Simulation summary

According to r2SCAN+rVV10, Pt2Si(101) on top of PtS(100) has a minimum distance across the interface d_min of 2.29 Å and an interface dipole potential of 0.19 eV. According to r2SCAN+rVV10, Cr5B3(001) on top of SrZnF4(001) (remark: this method failed a lab check: work of separation) has a W_sep of 1.31 J m-2. According to r2SCAN+rVV10, Tb(10-10) on top of GaAs(100) has a minimum distance across the interface d_min of 2.79 Å. According to r2SCAN with HSE06 band edges, Li on a GaN(000-1) substrate (remark: this method failed its lab check) has a barrier height ΦBn of 0.88 eV and a barrier height ΦBp of 2.27 eV. According to r2SCAN+rVV10 with HSE06 band edges, a Sb2S3(100)/YNiSb(110) stack has a valence band step from YNiSb to Sb2S3 of -0.86 eV and a conduction band step from YNiSb to Sb2S3 of 0.53 eV. According to r2SCAN+rVV10 with HSE06 band edges, Cmcm BaPdS2(110) on F-43m AlSb(110) has a valence band step from AlSb to BaPdS2 of -1.17 eV and a conduction band step from AlSb to BaPdS2 of -1.52 eV. According to DFT-r2SCAN, ErSi on a Si(100) substrate, with Ba segregated at the interface has an interface energy per unit area of 0.76 J m-2. At the DFT-r2SCAN level, Cl as an interstitial at the interface of NiSi2(111) on Si(111), type A (1.95×10¹⁴ per cm²) (remark: another sort of site lies lower; an idealized interface; this method failed its lab check) shows a ΔΦBn (doped − undoped) of 0.01 eV. At the r2SCAN+rVV10 level, ScAl3N4(010) on top of Ru(10-11) (remark: this method missed its lab check) shows a static relative permittivity of the film normal to the interface of 9.17. According to r2SCAN+rVV10, ThOSe(001) on top of PtF4(100) has a W_sep of 1.12 J m-2, a minimum distance across the interface d_min of 2.39 Å and an interface dipole potential of -3.33 eV. According to r2SCAN+rVV10 with HSE06 band edges, F-43m AlAs(110) on I-42d CuInSe2(110) has a valence band step from CuInSe2 to AlAs of -0.28 eV. According to r2SCAN+rVV10 with HSE06 band edges, a WO3(001)/Y2Ti2O7(100) stack has a valence band step from Y2Ti2O7 to WO3 of -1.19 eV and a conduction band step from Y2Ti2O7 to WO3 of -4.02 eV. According to dielectric-dependent PBE0, amorphous Hf0.7Al0.3O1.85 on GaAs (remark: a learned potential made the glass; this method failed its lab check) has a computed insulator bandgap Eg of 6.377 eV. At the r2SCAN with HSE06 band edges level, crystalline Pt3Nb on amorphous HfO2 (remark: a learned potential made the glass; doubtful) shows a barrier height ΦBp of 3.342 eV. At the r2SCAN+rVV10 with HSE06 band edges level, a Ta2O5(100)/Sr3V2O8(0001) stack shows a valence band step from Sr3V2O8 to Ta2O5 of -0.31 eV and a conduction band step from Sr3V2O8 to Ta2O5 of -0.85 eV. At the r2SCAN with HSE06 band edges level, crystalline W3ZrN4 in contact with a-HfO2, with 4.5 interfacial O atoms per nm² (remark: a learned potential made the glass; doubtful) shows a barrier height ΦBp of 3.411 eV. According to r2SCAN+rVV10 with HSE06 band edges, a KBr(110)/Ga2AsP(100) [zincblende (110)] stack has a valence band step from Ga2AsP to KBr of -2.16 eV and a conduction band step from Ga2AsP to KBr of 1.60 eV. According to r2SCAN with HSE06 band edges, TiC on SiGe(110) (remark: this method failed its lab check) has a barrier height ΦBn of 0.64 eV and a barrier height ΦBp of 0.40 eV. At the dielectric-dependent PBE0 level, a-P2Zr2O9 on a 4H-SiC substrate (remark: a learned potential made the glass) shows a computed insulator bandgap Eg of 7.613 eV. At the r2SCAN+rVV10 level, an Al(111) coating on MoO2(−101) (remark: this method failed its lab check) shows a W_sep of 1.73 J m-2, a W_adh (upper limit 2 × metal surface energy) of 1.73 J m-2 and a contact angle θ of 47 degrees. According to r2SCAN+rVV10, ZnGeO3(0001) on top of BaSe3(100) has a W_sep of 0.48 J m-2, a minimum distance across the interface d_min of 2.47 Å and an interface dipole potential of 0.52 eV. At the r2SCAN+rVV10 level, a Fe(110) coating on Pd2Si(11−21) shows a W_sep of 3.80 J m-2, a W_adh (upper limit 2 × metal surface energy) of 3.80 J m-2, a contact angle θ of 70 degrees and an equilibrium interface separation deq of 1.80 Å. At the DFT-r2SCAN level, TaPd3 on a 4H-SiC(0001) substrate shows an interface energy per unit area of 1.19 J m-2. At the r2SCAN+rVV10 with HSE06 band edges level, a SrN6(011)/RbF(100) stack shows a valence band step from RbF to SrN6 of 1.04 eV and a conduction band step from RbF to SrN6 of -1.79 eV. At the HSE06+SOC level, the Zn0.5625Hg0.4375Se/ZnTe0.5Se0.5 heterojunction on a (110) ZnTe0.5Se0.5 substrate shows a conduction band step from Zn0.5625Hg0.4375Se to ZnTe0.5Se0.5 of 1.187 eV, a valence band step from ZnTe0.5Se0.5 to Zn0.5625Hg0.4375Se of -0.238 eV, a computed bandgap of Zn0.5625Hg0.4375Se of 0.995 eV and a computed bandgap of ZnTe0.5Se0.5 of 1.944 eV. According to DFT-r2SCAN, TaRu on an α-Ga2O3(11-20) substrate has an interface energy per unit area of -1.84 J m-2. According to r2SCAN+rVV10 with HSE06 band edges, a Ni(111) coating on YVO4(110) has a barrier height ΦBn of 0.44 eV. At the r2SCAN with HSE06 band edges level, YIn3 on an AlGaAs2(110) substrate (remark: this method failed its lab check) shows a barrier height ΦBn of 0.88 eV and a barrier height ΦBp of 0.86 eV. At the r2SCAN+rVV10 with HSE06 band edges level, TbHg(110)/RuSi(110) (remark: this method failed a lab check: a barrier's change between two metals on one substrate; 4f levels left out) shows a barrier height ΦBn of 0.45 eV and a barrier height ΦBp of 0.24 eV. At the r2SCAN+rVV10 with HSE06 band edges level, a Ru(0001) coating on quartz-structured SiO2(0001) shows a barrier height ΦBn of 2.87 eV. According to r2SCAN+rVV10, an Al3Sc(111) coating on LaScO3(100) has an equilibrium interface separation deq of 1.63 Å. At the r2SCAN with HSE06 band edges level, HfGe on an AlN(10-10) substrate (remark: this method failed its lab check) shows a barrier height ΦBn of 2.24 eV and a barrier height ΦBp of 3.37 eV.